First-principles data

At the PBEsol level, the band of the symmetric In-C stretch of CH3 bonded to In (one mode per cell) at the reacting site after the step O-SiMe3* + InMe3 → O-InMe2* + SiMe4 (earlier: SiMe3(NMe2) binds at O-H and loses NMe2 as HNMe2) on α-cristobalite SiO$_{2}$(101) with a single-silanol density of 4.9 nm⁻² (1.6 nm² surface cell) (remark: not checked against measurements; another conformer than in r2SCAN+rVV10; the product may have lower forms; less sure, as it couples to atoms that were held; rough, from few k-points) shows an in-plane IR intensity per cell (x + y) of 0.1 km/mol.
At the r²SCAN+rVV10 level, the band of the wag of SiH2 bonded to C and Ge (mixed with the rock of CH3 bonded to Si; Si-C stretch of CH3 bonded to Si; one mode per cell) at the reacting site after the step SiH3CH3(g) → SiH2CH3* + H* (at the two atoms of one dimer (bare Si and bare Ge)) on clean Si(001)-2×1 (2.4 nm² cell) (remark: not checked against measurements; the product may have lower forms) shows an absolute IR intensity A per cell (E-field perpendicular to the surface) of 7.3 km/mol.
According to PBEsol, the band of the C-H stretch of CH3 bonded to N (the higher in wavenumber of 2 such; 2 modes per cell) at the reacting site before the step NMe2* → MeN=CH2* + H* (earlier: NMe2 is adsorbed alone) on bare Mo(110) surface (1.1 nm² surface cell) (remark: not checked against measurements) has an absolute IR intensity A per cell (E-field perpendicular to the surface) of 48 km/mol.
At the rev-vdW-DF2 level, the band of the rock of CH3 bonded to Si (mixed with the antisymmetric Si-C stretch of CH3 bonded to Si; motion of the slab's own bonds; the 3rd highest in wavenumber of 3 such; 2 modes per cell) at the reacting site after the step N-H* + SiMe3(NMe2) → N-SiMe3* + HNMe2 on β-Si3N4(10-10) with 4.5 NH2 and 4.5 NH per nm² (1.3 nm² cell) (remark: not checked against measurements; the product may have lower forms; less sure, as it couples to atoms that were held) shows an absolute IR intensity A per cell (E-field perpendicular to the surface) of 2.7 km/mol.
According to PBEsol, the band of the Zn-C stretch of CH2 bonded to C and Zn (mixed with the Ga-O stretch of O bonded to Ga, In and Zn; one mode per cell) at the reacting site after the step O-H* + ZnEt2 → O-ZnEt* + C2H6 on amorphous InGaZnO$_{4}$ surface model (OH coverage = 6.9 nm⁻²) (1.2 nm² surface cell) (remark: not checked against measurements; one small patch, and a learned potential made the glass; the product may have lower forms) has an absolute IR intensity A per cell (E-field perpendicular to the surface) of 4.2 km/mol.
At the rev-vdW-DF2 level, the band of the rock of CH3 bonded to N (mixed with the antisymmetric N-C stretch of CH3 bonded to N; the 3rd highest in wavenumber of 3 such; 2 modes per cell) at the reacting site before the step NMe2* + H* → HNMe2 (earlier: HNMe2 dissociates at a bond to H) on bare Ru(0001) surface (1.0 nm² surface cell) (remark: not checked against measurements) shows an absolute IR intensity A per cell (E-field perpendicular to the surface) of 0.0 km/mol.